Computed values

Task: estimate the r2SCAN with independent particles and G0W0's gap, at long wavelengths result for cubic Ba2CaSeO6 [Fm-3m, No. 225].
Answer: independent-particle birefringence Δn in the long-wavelength limit 0.000 and long-wavelength refractive index (IPA) 1.88

Q: What does r2SCAN with independent particles and HSE06's gap, at long wavelengths give for triclinic Sr5Hg7Ti12O36 [P-1, No. 2]?
A: The independent-particle birefringence Δn in the long-wavelength limit is 0.047 and the long-wavelength refractive index (IPA) is 2.43.

Task: estimate the r2SCAN+rVV10 with independent particles and r2SCAN+rVV10's gap, at long wavelengths result for hexagonal K3Sb.
Answer: independent-particle birefringence Δn in the long-wavelength limit 0.161 and long-wavelength refractive index (IPA) 2.59

Task: estimate the r2SCAN with independent particles and HSE06's gap, at long wavelengths result for cubic Sr2AlNbO6 [Fm-3m, No. 225].
Answer: independent-particle birefringence Δn in the long-wavelength limit 0.000 and long-wavelength refractive index (IPA) 2.04

Q: What does r2SCAN+rVV10 with independent particles and HSE06's gap, at long wavelengths give for SbPSe3 [Cc]?
A: The independent-particle birefringence Δn in the long-wavelength limit is 0.375 and the long-wavelength refractive index (IPA) is 3.44.

Q: What does r2SCAN+rVV10 with independent particles and r2SCAN+rVV10's gap, at long wavelengths give for hexagonal RbSnAs [P63mc, No. 186]?
A: The independent-particle birefringence Δn in the long-wavelength limit is 0.336 and the long-wavelength refractive index (IPA) is 3.11.

Task: estimate the r2SCAN+rVV10 with independent particles and r2SCAN+rVV10's gap, at long wavelengths result for orthorhombic Li4CdAs2 [Pmm2, No. 25].
Answer: independent-particle birefringence Δn in the long-wavelength limit 0.076 and long-wavelength refractive index (IPA) 3.12

Q: What does r2SCAN+rVV10 with independent particles and HSE06's gap, at long wavelengths give for monoclinic HgCd2Br6 [C2/m, No. 12]?
A: The independent-particle birefringence Δn in the long-wavelength limit is 0.034 and the long-wavelength refractive index (IPA) is 2.06.